DFT results

## GeAs$_2$O$_7$ (P$\bar{1}$), T = 600 K
r2SCAN results
median free path (heat carriers): 15 nm
median speed (heat carriers): 3.1 km/s
median lifetime (heat carriers): 4.7 ps

## sphene (CaTiSiO$_5$) (C2/c), T = 300 K
r2SCAN results
median free path (heat carriers): 3.9 nm
median speed (heat carriers): 3.5 km/s
median lifetime (heat carriers): 1.3 ps

## Sr$_3$In$_2$As$_4$ (C2/c), T = 600 K
r²SCAN+rVV10 results
median free path (heat carriers): 10 nm
median speed (heat carriers): 2.2 km/s
median lifetime (heat carriers): 4.1 ps

## AgBi$_2$O$_4$ (P4/ncc), T = 600 K
r2SCAN results
median free path (heat carriers): 16 nm
median speed (heat carriers): 1.6 km/s
median lifetime (heat carriers): 9.4 ps

## YAgSe$_2$ (P$\bar{4}$2$_1$m), T = 300 K
r2SCAN results
median free path (heat carriers): 25 nm
median speed (heat carriers): 1.8 km/s
median lifetime (heat carriers): 13 ps

## ZnCoAl4O8 (F-43m), at 300 K
r²SCAN+U results
median free path (heat carriers): 110 nm
median speed (heat carriers): 4.4 km/s
median lifetime (heat carriers): 20 ps

## LiHoW$_2$O$_8$ (P2/c), T = 300 K
r2SCAN results
median free path (heat carriers): 3.1 nm
median speed (heat carriers): 1.9 km/s
median lifetime (heat carriers): 1.7 ps

## EuIBr (Pnma), T = 600 K
r²SCAN+rVV10 results
median free path (heat carriers): 3.8 nm
median speed (heat carriers): 1.6 km/s
median lifetime (heat carriers): 2.1 ps

## Cu$_2$Mg$_7$O$_9$ (P$\bar{1}$), T = 300 K
r2SCAN results
median free path (heat carriers): 44 nm
median speed (heat carriers): 4.6 km/s
median lifetime (heat carriers): 8.6 ps

## ordered In$_{0.5}$Al$_{0.5}$Sb (R3m), T = 300 K
r²SCAN+rVV10 results
median free path (heat carriers): 120 nm
median speed (heat carriers): 2.0 km/s
median lifetime (heat carriers): 76 ps

## Ba2LaPaO6 (P21/c), at 300 K
r2SCAN results
median free path (heat carriers): 29 nm
median speed (heat carriers): 2.3 km/s
median lifetime (heat carriers): 11 ps

## MgAl$_2$TeO$_6$ (C2/c), T = 300 K
r2SCAN results
median free path (heat carriers): 61 nm
median speed (heat carriers): 3.4 km/s
median lifetime (heat carriers): 15 ps